Computed values

Compound & Space group & Method & Remark & Energy of formation [eV per atom] \\
\hline
Ge$_4$SSe$_2$Te & #160 & r²SCAN & - & -0.12 \\
CoLi7 & I4/mmm & optB86b-vdW & doubtful: it includes the strain energy of another functional's geometry & 0.18 \\
Ac$_4$N$_2$O$_2$BrCl & #8 & LDA & doubtful: it includes the strain energy of another functional's geometry & -2.61 \\
VMoS$_4$ & #187 & r2SCAN+rVV10 & - & -1.10 \\